Formula & Symmetry & Case & Functional & Remark & Result \\
\hline
fourth transition state in the aqueous cleavage of the Ti-N bond of TiF3-NHTi(OH)3 (a cluster model of the oxidised surface of a nitride of Ti) by HO2⁻ (keeping its O-O bond) & - & 3 further explicit waters, etchant at 1 mol/L, a path on which the metal first binds the new group; at this point: Ti-N breaks & ωB97M-V/SMD//B3LYP-D4 & - & Wiberg bond index (WBI) for the Ti-N bond to the departing group 0.06; IAO-derived charge of the titanium center 1.54 e; partial charge on the leaving nitrogen from intrinsic atomic orbital analysis -0.92 e \\
(001)-oriented anatase TiO$_{2}$ after surface hydroxylation (4.7 × 10¹⁴ terminal OH groups/cm²) & - & surface Ti atom (bonded to 5 O, and to O of the adsorbate; 1.5 Å below the adsorbate-free surface's top heavy atom) beside the adsorbed product of the step O-H* + Ti(OMe)4 → O-Ti(OMe)3* + MeOH, adsorbate coverage of 0.78 per nm² & PBEsol ΔSCF on r²SCAN+rVV10 geometries & its lab check passed, but had no case like this; the real surface's full reconstruction is left out; its calibration, in a metal, may not carry over; the product may have lower forms; less sure for a transition metal in a compound & E$_{B}$(Ti 2p3/2) (adsorbate-free surface E$_{vac}$ = 0, calibrated to one experimental line) 462.93 eV \\
InGaZnO$_{4}$ (amorphous, 6.9 surface OH per nm²) & - & surface O atom (bonded to H and In, and to Zn of the adsorbate; donating an H bond to O; 2.1 Å below the adsorbate-free surface's top heavy atom) beside the adsorbed product of the step O-H* + O-ZnEt* → (O)2Zn* + C2H6 (earlier: ZnEt2 binds at O-H and loses Et as C2H6), adsorbate coverage of 0.86 per nm² & PBEsol ΔSCF on r²SCAN+rVV10 geometries & its lab check passed, but had no case like this; one small patch, and a learned potential made the glass; the surface is metastable, as it has a lower form; the product may have lower forms & E$_{B}$(O 1s) (adsorbate-free surface E$_{vac}$ = 0, calibrated to one experimental line) 535.98 eV; E$_{B}$(O 1s) − E$_{B}$(substrate O 1s) 1.34 eV \\
amorphous InZnO_x (In/Zn = 5/1) & - & 60 In atoms, non-defective cell, melt-quench realization 4 & DFT-r2SCAN & such values missed their lab check, which had only other elements; a learned potential made the glass & average absolute nuclear quadrupole coupling constant C_Q of ¹¹⁵In across all sites 188 MHz; site-averaged magnitude of the ¹¹⁵In NMR quadrupolar coupling C_Q (3 sites with 4 O in the first coordination shell) 260 MHz; site-averaged magnitude of the ¹¹⁵In NMR quadrupolar coupling C_Q (22 sites with 5 O in the first coordination shell) 207 MHz; site-averaged magnitude of the ¹¹⁵In NMR quadrupolar coupling C_Q (35 sites with 6 O in the first coordination shell) 170 MHz \\
reaction Pt(CH3)2(CO)2* → Pt(CH2)(CH3)(CO)2* + H* on Si-terminated PtSi(011) (axes b < a < c) precovered with 3.8 N(CH3)2 per nm² & - & in-plane cell area 1.58 nm² & harmonic transition-state theory on RPBE//rev-vdW-DF2 & may be too fast, as any rise to the separated fragments isn't counted & log10 of the reactive sticking coefficient at 300 °C, neglecting site blocking by the layer -28.4 \\
diamond-cubic Ge & Fd-3m & S on Ge's site next to Si on Ge's site, at the measured lattice, charge +1, spin 1/2, about Cs symmetry, nucleus: Ge with 4 Ge at 2.42 to 2.44 Å, 2.42 Å from the atom with the most spin & DD-PBE0 on HSE06 geometries & the isotropic part lacks core polarization & isotropic component of the germanium-73 hyperfine tensor 1.36 MHz; anisotropic ⁷³Ge hyperfine coupling constant b (A∥ = a + 2b) -1.30 MHz \\
subsurface interstitial C under the Mo(111) surface & - & 1.9 C atoms/nm², most stable site 2.15 to 4.3 Å deep & BEEF-vdW on rescaled rev-vdW-DF2 geometries & the same calculation in rev-vdW-DF2 missed its lab check on pure metals & absorption energy (μ_C = E(CH$_{4}$) − 2 E(H$_{2}$), gas-phase references, exothermic negative) 2.22 eV; energy with respect to surface-adsorbed C 0.95 eV \\
aqueous conversion of [Cd(C2H7NO)(OH)(H2O)4]⁺ (octahedral, singlet, ligand bound by 1 amine N, protonated at alcohol O) to [Cd(C2H7NO)(OH)(H2O)]⁺ (tetrahedral, singlet, ligand bound by 1 alcohol OH and 1 amine N, protonated at coordinated alcohol O) & - & balanced by liquid water; ligand, in any protonation state: ethanolamine & PBE0-D3(BJ)/SMD//B3LYP-D4 with no outer waters & not checked against measurements & Gibbs energy change under standard-state conditions at 25 °C -11.5 kJ mol⁻¹ \\
amorphous In-Zn oxide (In:Zn = 2:1) & - & O atom (bonded to 3 In and 1 Zn at 2.04 to 2.41 Å), defect-free, quenched sample 4 & HSE06 on r²SCAN geometries & such values missed their lab check; a learned potential made the glass & C_Q(¹⁷O) 4.63 MHz \\
GaP (F-43m) with Ge on 3.12% of the Ga sites (7.7×10²⁰ cm⁻³) & - & periodic array of neutral dopants, at the undoped r2SCAN lattice, no spin-orbit coupling & DFT-r2SCAN & not checked against measurements; its carriers are neither clearly free nor bound & undoped-host L-valley offset E$_{L}$ − E$_{c}$ 0.184 eV; Γ-valley energy relative to the conduction band minimum in the undoped host 0.486 eV \\
amorphous In-Zn oxide (In:Zn = 1:2) & - & In atom (bonded to 5 O; 3.25 Å from the defect) at an O vacancy holding two H (charge +2; as one H on metal and a hydroxyl; the missing O was bonded to 1 In and 3 Zn; nearest metals Zn at 1.7 Å, In at 1.9 Å, Zn at 2.2 Å, Zn at 2.7 Å and In at 3.3 Å) & DFT-r2SCAN & such values missed their lab check, which had only other elements; a learned potential made the glass & ¹¹⁵In quadrupolar coupling constant C_Q 284 MHz; asymmetry η$_{Q}$ of the quadrupole coupling tensor 0.71 \\
TaN & P$\bar{6}$2m & P bound to the N vacancy, 5 Ta and 2 N around the P atom, energy to form the vacancy counted, P2 gas as the P source, removed N placed in a pure N reservoir & DFT-r2SCAN & not checked against measurements & E$_{sol}$ (no ZPE) 3.41 eV; E$_{sol}$ (with ZPE) 3.48 eV \\
reaction Al(CH3)2Cl* → Al(CH3)2* + Cl* on Al-terminated θ-CuAl2(001) precovered with 2.2 Me-amd per nm² & - & 1.83 nm² cell, Me-amd: N,N'-dimethylacetamidinate & rev-vdW-DF2 & this method missed its lab check on clean surfaces' barriers; the layer has a lower arrangement that the search missed; counts from the reactant's rearranged layer; the top may be too high, as its layer is in a higher form than the reactant's & transition-state energy relative to the gas-phase reactant -1.09 eV \\
bare C54-TiSi2(001) & - & surface Si atom (bonded to Si and 2 Ti, and to O and C of the adsorbate; 0.2 Å below the adsorbate-free surface's top heavy atom) beside reacted Mo(CO)6 (split into C6MoO5 (on Si and Ti) and O (on Si and Ti)), coverage 0.64 per nm² & r²SCAN+rVV10 & the thin slab distorts; the surface is metastable, as it has a lower form; other products may be lower & length of the Si–Si bond 2.43 Å; d$_{min}$(Si–Ti) 2.46 Å; longest Si-Ti bond distance 2.69 Å; surface–adsorbate Si–O bond length 1.76 Å; surface–adsorbate Si–C bond length 1.82 Å \\
reaction of GeCl$_{3}$I with HI to form GeCl$_{2}$I$_{2}$ and HCl in the gas phase & - & - & ωB97M-V//ωB97X-D3(BJ) & - & Eckart-barrier tunneling enhancement factor at the highest saddle point at 100 °C 1.2; Eckart-barrier tunneling enhancement factor at the highest saddle point at 200 °C 1.1; Eckart-barrier tunneling enhancement factor at the highest saddle point at 300 °C 1.1; Eckart-barrier tunneling enhancement factor at the highest saddle point at 400 °C 1.1 \\
the reaction acac* → CH3C(CH)O* + CH3CO* on Al/Cu-terminated η2-CuAl(001) (axes b < c < a) & - & acac: acetylacetonate & optB88-vdW//rev-vdW-DF2 & not checked against measurements & reaction energy relative to isolated adsorbed species, without coadsorbate interactions -0.09 eV \\
the reaction Ni(CH2CHCH2)* + H* → Ni* + CH3CHCH2* on Ni(111) & - & - & harmonic transition-state theory on RPBE//rev-vdW-DF2 & the saddle is only one stage's, and another may be higher; DFT didn't follow the whole path & log10 of the forward rate constant in s⁻¹ at 200 °C, per site at unit coverages 0.6; log10 of the forward rate constant in s⁻¹ at 300 °C, per site at unit coverages 2.7; log10 of the forward rate constant in s⁻¹ at 400 °C, per site at unit coverages 4.1; log10 k$_{b}$ (s⁻¹ per site, unit coverages) at 300 °C 9.5 \\
amorphous oxide with a metal composition of In:Ga:Zn = 1:4:1 & - & Zn atom (bonded to 3 O and 1 H; to 4 O without the defect; 1.92 Å from the defect) at an O vacancy holding one H (charge -1; as H on metal; the missing O was bonded to 1 In, 2 Ga and 1 Zn; nearest metals Zn at 2.1 Å, In at 2.2 Å, Ga at 2.2 Å, Ga at 2.8 Å and Zn at 3.1 Å) & HSE06 on r²SCAN geometries & such values missed their lab check; a learned potential made the glass; it may ionize in a larger cell; metals trap two of the electrons, and in HSE06 such forms are almost never as stable as charge +1 & nuclear quadrupole coupling constant C_Q of ⁶⁷Zn 19.2 MHz \\
Si(100)(2×1) with two Cl atoms per dimer (one on each Si) & - & etch step (*Si)2(*SiCl)SiCl → the surface without it + SiCl2(g) (SiCl2 leaving, with its neighbour's Cl; doped with As; As in place of a subsurface Si, two bonds from the site), simulation cell of 1.18 nm² & rev-vdW-DF2//r²SCAN+rVV10 & r2SCAN+rVV10 missed its lab check on barriers; a state is metallic, and so sensitive to the k-mesh; for the first to leave a perfect terrace; for very heavy doping, and the dopant's effect is uncertain by about 0.1 eV; the products lie above the transition state; the saddle covers only part of the step & activation energy 1.58 eV; overall activation barrier including desorption (largest uphill energy difference from any state to a later one) 4.32 eV \\
N_O near the a-SiO$_{2}$/a-InGaZnO$_{4}$ interface & - & layer: amorphous InGaZnO$_{4}$, distance from interface 1: 1.3 Å, bonded atoms: 1 Ga + 2 In & TASK & one site in one model; the glass itself may hold the carrier; includes a wider rearrangement of the stack; a lower state of another sort isn't counted; not converged with the cell's size; an unsure charge correction; the same calculation in HSE06 missed its lab check & Fermi level above the amorphous InGaZnO$_{4}$ VBM at which charge states +5 and 0 have equal formation energy 0.91 eV \\
Mo atom inserted into amorphous CaMgSi$_{2}$O$_{6}$ & - & in charge state +4, E$_{F}$ = (E$_{VBM}$ + E$_{CBM}$)/2, averaged over the most favourable site per cell & HSE06 on r²SCAN geometries & not checked against measurements; a learned potential made the glass & E$_{sol}$ vs. isolated Mo atom -3.59 eV \\
InP & F-43m & ordered alloy with S on 1 of 8 P sites, neutral In8P7S cell of symmetry F-43m, in tension along [111], other stresses relaxed & DFT-r2SCAN & - & Cauchy stress at 13.8% tensile strain 9.55 GPa; Cauchy stress at 14.4% tensile strain 9.61 GPa; Cauchy stress at 14.7% tensile strain 9.45 GPa; Cauchy stress at 15% tensile strain 8.77 GPa \\
bixbyite In$_{2}$O$_{3}$ & - & substitutional Ga impurity at the In site next to a substitutional Al impurity at the In site, charge +1, spin 1/2, on the In site with 6 O at a mean 2.18 Å and the In site with 6 O at a mean 2.19 Å, about C1 symmetry, nucleus: Ga with 5 O at 1.91 to 2.06 Å, part of the defect, 2.71 Å from the atom with the most spin & DD-PBE0 on HSE06 geometries & the sign means little, as η is near 1 & ⁶⁹Ga nuclear quadrupole coupling eQV_zz/h -15.2 MHz \\
amorphous oxide with a metal composition of In:Ga:Zn = 2:1:3 & - & O atom (bonded to 2 In and 2 Zn; 3.27 Å from the defect) at an O vacancy holding two H (charge 0; as two H on metals; the missing O was bonded to 1 Ga and 3 Zn; nearest metals Zn at 1.9 Å, Zn at 2.0 Å, Zn at 2.5 Å, Ga at 3.2 Å and Zn at 3.3 Å) & LAK on r²SCAN geometries & such values missed their lab check; a learned potential made the glass & C_Q(¹⁷O) 0.92 MHz \\